DFT results

Compound	Space group	Functional	Specific surface energy [J/m^2]
C40 TaGe₂(101̄1) slab	-	r2SCAN	1.44
Y₃Zn₂Al₂Ge₄As(011̄5) slab	R3m	r2SCAN	0.88